Ba-doped tetragonal (P42/nmc) HfO<sub>2</sub> with Ba on 3.12% of cation sites and compensating vacancies on 1.56% of O sites, lattice-matched to the polar phase's (111) plane under +2% biaxial strain, own minimum-energy orientation, cation disorder from a single Hf<sub>31</sub>BaO<sub>63</sub> SQS
functional: r²SCAN+rVV10
remark: the tetragonal cell is distorted, and is tetragonal only on average
mean Z* of Ba: 2.78 e
mean Z* of Hf: 5.22 e
mean Z* of O: -2.61 e